When substitutional Br on the O site in alpha-tellurium dioxide (space group P4_12_12) (1 in 16) is calculated with DD-r²SCANH (remark: doubtful), the theoretical maximum bandgap in the neighbourhood of the Fermi energy is 2.007 eV. When undoped TeO2 (P41212) is measured, the optical gap is 3.5 eV. When a neutral S vacancy defect (site 2 of 5) in trigonal Ti2Pt3S5Se5 (space group P3m1) (45-atom cell) is calculated with r²SCAN+D3(BJ), the mean outward relaxation of the nearest neighbours around the defect is -0.009 angstrom and the maximum host-atom displacement Δr_max is 0.101 angstrom. When trigonal SnHgS2 (space group P-3m1) is calculated with PET-OMAD-S (machine-learned potential), the second-order elastic constant C44 is 3.69 GPa and the Poisson's ratio from the Hill-averaged bulk and shear moduli is 0.288. We ran DFT (PBEsol) on γ-zirconium monohydride (space group P4_2/mmc) and found that its electronic DOS in a window of about ±0.4 eV centered on the Fermi energy is 0.561 states/eV per atom. We ran DFT (PBEsol) on a sheet of InGeTe3 and found that its conduction band minimum below the vacuum level is 4.3 eV. When monoclinic Zr2Co2Al (space group C2/m) is calculated with DFT (r2SCAN), the unit cell dimension a is 8.533 angstrom, the b-axis lattice constant is 5.231 angstrom, the cell parameter along the c axis is 4.017 angstrom, the crystallographic density Dx is 6.870 g/cm³, the mean distance to the closest neighbouring atom is 2.513 angstrom and the mean bond length at the Al site for 4-fold coordination is 2.452 angstrom. When the (010) surface of CaPdGe (space group P21/c) (8.6 Å film) is calculated with DFT (r2SCAN), the mean distance to the closest neighbouring atom is 2.618 angstrom, the z_max − z_min of the slab's atomic positions is 7.166 angstrom and the smallest interatomic separation is 2.428 angstrom. When orthorhombic Sc2InN3 (001) (space group Cmcm) (9.1 Å film) is calculated with PET-OMAD-S+D3(BJ) (machine-learned potential), the surface formation energy is 1.7 J m⁻². We ran DFT (PBEsol) on substitutional vanadium on the Cd site in tetragonal CdAs2 (cadmium diarsenide) (space group I4_122) (1 in 16) and found that its substitution energy is 1.4 eV. We ran mBEEF on a neutral Pt vacancy defect in rhombohedral PtNi3GeSi3 (space group R3) (32-atom cell, from the pure elements) (remark: doubtful: it includes the strain energy of another functional's geometry) and found that its defect formation energy is 1.5 eV. When Mg2TiAu3 (space group P4/mmm) is calculated with DFT (r2SCAN), the unit cell dimension a is 3.159 angstrom, the cell parameter along the c axis is 10.43 angstrom, the crystallographic density Dx is 10.97 g/cm³, the mean distance to the closest neighbouring atom is 2.827 angstrom and the smallest interatomic separation is 2.824 angstrom. We ran DFT (LDA) on the (010) surface of Sb2Se3 (space group P21/m) (8.0 Å film) (remark: doubtful: it includes the strain energy of another functional's geometry) and found that its surface formation energy is 0.4 J m⁻². We ran DFT (r2SCAN) on tetragonal AgRa2ReS5O (space group I4mm) and found that its electronic DOS in a window of about ±0.4 eV centered on the Fermi energy is 0.617 states/eV per atom and its formation energy referenced to the Fm-3m phases of AgRa2ReO6 and AgRa2ReS6 is -13.39 meV atom⁻¹. We ran r²SCAN+rVV10 on the (010) surface of TiV4Cr (space group C2/m) (6.2 Å film) and found that its work function is 4.8 eV. When Hf substituting for Sc in ScRuGa5 (space group P4/mmm) (1 in 4) is calculated with DFT (r2SCAN), the electronic DOS in a window of about ±0.4 eV centered on the Fermi energy is 0.338 states/eV per atom. We ran DFT (PBEsol) on an ultrathin sheet of Ti2ZrMoSe8 and found that its work function is 5.3 eV.